DFT results

gas-phase dissociative ionization e⁻ + SiMe2I2 → SiMeI2 + CH3⁺ + 2 e⁻ by ωB97M-V//ωB97X-D3(BJ) (remark: not checked against measurements) => thermochemical threshold energy at 0 K 13.59 eV
gas-phase ion-pair formation e⁻ + ZnMeI → ZnI⁻ + CH3⁺ + e⁻ by r2SCAN-D4//ωB97X-D3(BJ) (remark: not checked against measurements) => thermochemical threshold energy at 0 K 10.80 eV
gas-phase dissociative ionization e⁻ + AlMe(hfac) → AlMe + hfac⁺ (rearranged) + 2 e⁻, hfac: hexafluoroacetylacetonato by r2SCAN-D4//ωB97X-D3(BJ) (remark: not checked against measurements) => thermochemical threshold energy at 0 K 15.56 eV
CF2⁺ + C2F3 + 2e⁻ fragmentation channel of gas-phase CF2CFCF2 under electron impact, parent molecule: pentafluoroallyl radical by ωB97M-V//ωB97X-D3(BJ) (remark: not checked against measurements) => thermochemical threshold energy at 0 K 14.67 eV
gas-phase ion-pair formation e⁻ + Si(OH)3(OMe) → Si(OH)3⁺ + OCH3⁻ + e⁻ by CCSD(T)//ωB97X-D3(BJ) (remark: not checked against measurements) => thermochemical threshold energy at 0 K 10.56 eV
gas-phase dissociative ionization e⁻ + In(acac) → In⁺ + acac + 2 e⁻, acac: acetylacetonato by r2SCAN-D4//ωB97X-D3(BJ) (remark: not checked against measurements) => thermochemical threshold energy at 0 K 9.78 eV
reaction Co(PF3)2(g) + e⁻ → Co(PF3)(g) + PF3⁻(g) by ωB97M-V//ωB97X-D3(BJ) (remark: not checked against measurements; the double hybrid and the other functionals disagree; spin-contaminated) => thermochemical threshold energy at 0 K 1.70 eV
gas-phase dissociative ionization e⁻ + InMe2(OtBu) → InMe2⁺ + OtBu + 2 e⁻ by ωB97M-V//ωB97X-D3(BJ) (remark: not checked against measurements) => thermochemical threshold energy at 0 K 9.30 eV
the gas-phase dissociative electron attachment e⁻ + Zn(O2CH)2 → Zn(O2CH) + O2CH⁻ by ωB97M-V//ωB97X-D3(BJ) (remark: not checked against measurements) => thermochemical threshold energy at 0 K 1.05 eV
e + Si(NCO) → Si+ + NCO- + e (ion-pair production, gas phase) by ωB97M-V//ωB97X-D3(BJ) (remark: not checked against measurements) => thermochemical threshold energy at 0 K 9.12 eV
the gas-phase dissociative electron attachment e⁻ + AlCl2(NSi2H6) → AlCl(NSi2H6) + Cl⁻ by ωB97M-V//ωB97X-D3(BJ) (remark: not checked against measurements) => thermochemical threshold energy at 0 K 1.54 eV
gas-phase ion-pair formation e⁻ + Htfac → CF3C(OH)CHCO⁻ (rearranged) + CH3⁺ + e⁻, parent molecule: trifluoroacetylacetone (enol) by ωB97M-V//ωB97X-D3(BJ) (remark: not checked against measurements) => thermochemical threshold energy at 0 K 10.07 eV
the gas-phase dissociative ionization e⁻ + TeEtCl → TeCl + C2H5⁺ + 2 e⁻ by r2SCAN-D4//ωB97X-D3(BJ) (remark: not checked against measurements) => thermochemical threshold energy at 0 K 10.26 eV
gas-phase ion-pair formation e⁻ + MgH(OiPr) → MgH⁻ + OiPr⁺ (rearranged) + e⁻ by PBE0-D3(BJ)//ωB97X-D3(BJ) (remark: not checked against measurements) => thermochemical threshold energy at 0 K 8.80 eV
gas-phase dissociative ionization e⁻ + GeMe2(OH)2 → GeMe(OH)2 + CH3⁺ + 2 e⁻ by r2SCAN-D4//ωB97X-D3(BJ) (remark: not checked against measurements) => thermochemical threshold energy at 0 K 13.27 eV
gas-phase DEA channel Ru(C6H6)2 + e⁻ → Ru(C6H6)⁻ + C6H6 by PBE0-D3(BJ)//ωB97X-D3(BJ) (remark: not checked against measurements) => thermochemical threshold energy at 0 K 1.45 eV
gas-phase dissociative ionization e⁻ + Mo(MeCp)2 → Mo(MeCp) + MeCp⁺ + 2 e⁻ by B2GP-PLYP-D3(BJ)//ωB97X-D3(BJ) (remark: not checked against measurements; a ground state's spin is unsure) => thermochemical threshold energy at 0 K 13.66 eV
gas-phase electron-impact dissociative ionization Co(O)H2 + e⁻ → H⁺ + Co(O)H + 2e⁻ by r2SCAN-D4//ωB97X-D3(BJ) (remark: not checked against measurements; the double hybrid and the other functionals disagree; a species has a lower, rearranged form; the neutral has a lower form) => thermochemical threshold energy at 0 K 15.44 eV
gas-phase dissociative ionization e⁻ + GeH3(NEt2) → GeH2(NEt2)⁺ + H + 2 e⁻ by B2GP-PLYP-D3(BJ)//ωB97X-D3(BJ) (remark: not checked against measurements) => thermochemical threshold energy at 0 K 9.48 eV
gas-phase dissociative ionization e⁻ + SnCl3(NEtMe) → SnCl2(NEtMe)⁺ + Cl + 2 e⁻ by ωB97M-V//ωB97X-D3(BJ) (remark: not checked against measurements) => thermochemical threshold energy at 0 K 11.21 eV
gas-phase ion-pair formation e⁻ + AlMe(OMe)2 → AlMe(OMe)⁺ + OCH3⁻ + e⁻ by r2SCAN-D4//ωB97X-D3(BJ) (remark: not checked against measurements) => thermochemical threshold energy at 0 K 9.76 eV
gas-phase dissociative electron attachment e⁻ + ReO(OMe) → ReO⁻ + OCH3 by CCSD(T)//ωB97X-D3(BJ) (remark: not checked against measurements; some of this molecule's thresholds have a large triples correction) => thermochemical threshold energy at 0 K 3.06 eV
the gas-phase dissociative electron attachment e⁻ + CHBr → CH⁻ + Br by PBE0-D3(BJ)//ωB97X-D3(BJ) (remark: not checked against measurements; a ground state's spin is unsure) => thermochemical threshold energy at 0 K 2.05 eV
gas-phase dissociative electron attachment e⁻ + Rh(hfac) → Rh + hfac⁻, hfac: hexafluoroacetylacetonato by r2SCAN-D4//ωB97X-D3(BJ) (remark: not checked against measurements; a ground state's spin is unsure; an atom's spin-orbit lowering may be too small) => thermochemical threshold energy at 0 K -0.25 eV
the gas-phase dissociative ionization e⁻ + BI2 → BI⁺ + I + 2 e⁻ by ωB97M-V//ωB97X-D3(BJ) (remark: not checked against measurements) => thermochemical threshold energy at 0 K 11.26 eV
dissociation of an isolated SiF2(NH3) molecule into SiF(NH3) and F⁻ upon capture of a free electron by r2SCAN-D4//ωB97X-D3(BJ) (remark: not checked against measurements) => thermochemical threshold energy at 0 K 3.07 eV
gas-phase ion-pair dissociation e⁻ + CrOCl2 → CrOCl⁺ + Cl⁻ + e⁻ by PBE0-D3(BJ)//ωB97X-D3(BJ) (remark: not checked against measurements; a ground state's spin is unsure) => thermochemical threshold energy at 0 K 9.34 eV
gas-phase ion-pair formation e⁻ + iPr-fmd → (CH3)2CHNCNCH(CH3)2⁺ + H⁻ + e⁻, parent molecule: the neutral radical of the N,N'-diisopropylformamidinato ligand by B2GP-PLYP-D3(BJ)//ωB97X-D3(BJ) (remark: not checked against measurements) => thermochemical threshold energy at 0 K 9.09 eV
dissociation of an isolated RuFCl2 molecule into RuFCl and Cl⁻ upon capture of a free electron by CCSD(T)//ωB97X-D3(BJ) (remark: not checked against measurements) => thermochemical threshold energy at 0 K -1.20 eV
the gas-phase dissociative ionization e⁻ + Cu(CNMe) → Cu⁺ + CNMe + 2 e⁻, CNMe: methyl isocyanide by CCSD(T)//ωB97X-D3(BJ) (remark: not checked against measurements) => thermochemical threshold energy at 0 K 8.58 eV
gas-phase ion-pair formation e⁻ + Ta(NtBu)F2 → TaF2⁻ + NtBu⁺ (rearranged) + e⁻ by r2SCAN-D4//ωB97X-D3(BJ) (remark: not checked against measurements; a ground state's spin is unsure) => thermochemical threshold energy at 0 K 10.71 eV
gas-phase ion-pair dissociation e⁻ + HfHF → HfF⁺ + H⁻ + e⁻ by CCSD(T)//ωB97X-D3(BJ) (remark: not checked against measurements) => thermochemical threshold energy at 0 K 9.13 eV